Simulation summary

When a vacancy–hydrogen defect pair (V_Cd–H_i) in zinc blende CdTe (F-43m) (charge -1, atom: Te with 3 Cd at 2.78 to 2.79 Å, 2.6 Å from the defect) is calculated with PBEsol ΔSCF on r2SCAN geometries (remark: such values missed their lab check, which had only other elements), the Te 3d BE shift vs. pristine crystal is -0.63 eV.